Simulation summary

formula & symmetry & functional & net magnetic moment μ [μB/atom] \\
\hline
CrNb₂Te₄ & C2/m, no. 12 & r2SCAN & 0.0 \\
Na₂Cu₂Si₄O₁₁ & P1̄, no. 2 & r²SCAN+U & 0.0 \\
Ag₂CoF₄ & Pbca, no. 61 & r²SCAN+U & 0.0 \\
Ba3YTi2O9 & P-3m1 & r2SCAN & 0.1 \\
Ti₄CO₅ & C2/m, no. 12 & r²SCAN+U & 0.0 \\
Fe4CoGa2 & R-3m & r2SCAN & 1.6 \\
KCoO₂ & P4/nmm, no. 129 & r²SCAN+U & 0.0 \\
VFe₂Rh₃ & Cmmm, no. 65 & r2SCAN & 1.1 \\
Fe5IrPt2 & I4/mmm & r2SCAN & 2.1 \\
Ba₅VN₅ & C2/m, no. 12 & r²SCAN+rVV10 & 0.0 \\
NaNiCo₃O₈ & C2/m, no. 12 & r²SCAN+U & 0.0 \\
Sr₄FeSnO₈ & P4/mmm, no. 123 & r²SCAN+U & 0.3 \\
Co6OF11 & Cm & r²SCAN+U & 0.1 \\
Np2OF8 & Immm & r²SCAN+rVV10 & 0.0 \\
Ta₆Mn₅Co & Immm, no. 71 & r2SCAN & 0.1 \\
dibarium ferrite & Imma, no. 74 & r²SCAN+U & 0.0 \\
Mg₆MnFeO₈ & P4/mmm, no. 123 & r²SCAN+U & 0.0 \\
MnAu₂Zn₈ & Immm, no. 71 & r2SCAN & 0.3 \\
CoGeTeO₆ & P3̄1c, no. 163 & r²SCAN+U & 0.0 \\
CsPu2F7 & Cmmm & r2SCAN & 0.0 \\
Ti₆Pd₅Al & Immm, no. 71 & r2SCAN & 0.0 \\
NiSc7Br12 & R-3 & r²SCAN+rVV10 & 0.1 \\
AmP₃O₉ & C222₁, no. 20 & r2SCAN & 0.0 \\
americium diiodide & P2₁/c, no. 14 & r²SCAN+rVV10 & 2.3 \\